Simulation summary

| Compound | Space group | Case | Functional | Summed spin population Σρ(As) [electrons] | Summed spin population Σρ(C) [electrons] | Summed spin population Σρ(Ga) [electrons] |
|---|---|---|---|---|---|---|
| zinc-blende GaAs | F-43m | interstitial C, charge +1, spin 1/2, about C2v symmetry | r2SCAN on HSE06 geometries | 0.14 | 0.69 | 0.17 |